Calculated properties

Task: estimate the r2SCAN+rVV10 result for trigonal TiPtS2Se2 (P-3m1) ((11-20)-plane biaxial strain: -0.75%).
Answer: calculated band gap 0.00 eV

Task: estimate the DFT (r2SCAN) result for tetragonal Fe7Al (I4/mmm) ((001)-plane biaxial strain: +3.6%).
Answer: calculated band gap 0.00 eV

Task: estimate the hybrid DFT (HSE06) result for cubic Ru5Rh3 (Im-3m).
Answer: calculated band gap 0.00 eV

Q: What does DD-r2SCANH give for Zn2SnGeN4 (Pmn21) (+2.25% biaxial strain in the (010) plane)?
A: The calculated band gap is 1.71 eV.

Q: What does MS2 give for trigonal SnMo2S5Te (P3m1)?
A: The calculated band gap is 0.00 eV.

Q: What does DFT-PBEsol give for K2CdSnI6 (R3) (-2% biaxial strain in the (0001) plane)?
A: The calculated band gap is 1.08 eV.

Q: What does DFT (LDA) give for TiSi (Pm-3m)?
A: The calculated band gap is 0.00 eV.
In the lab, TiSi (Pnma) shows a band gap of 0 eV (metallic, no gap).

Q: What does HSE12s give for orthorhombic Co3Pd4Ni (Pmm2)?
A: The calculated band gap is 0.00 eV.